Computed values

Formula & Space group & System & Theory & Remark & E_surf [J/m2] \\
\hline
monoclinic Cr1 La2 O6 & C2/c & (001) face, 12.0 Å thick layer & optB88-vdW & doubtful: it includes the strain energy of another functional's geometry & 0.9 \\